Calculated properties

r2SCAN+rVV10 + transition-state theory with a kT/h prefactor gives a normal C-O bond close to the 4H-SiC(1-100)/SiO2 interface (0.4 Å into the amorphous SiO2 from interface 1, total charge 0, reaction: C-O + H2 → C-H + H-O) (remark: one path at one site in one model; may include a change elsewhere in the stack; not checked against measurements) a log10(k_forward [s⁻¹]), ZPE included, at 125 °C of -18.0, a log10(k_forward [s⁻¹]), ZPE included, at 400 °C of -5.2, a log10 of the backward rate constant in s⁻¹, including ZPE correction, at 125 °C of -35.3 and a log10 of the backward rate constant in s⁻¹, including ZPE correction, at 400 °C of -15.4.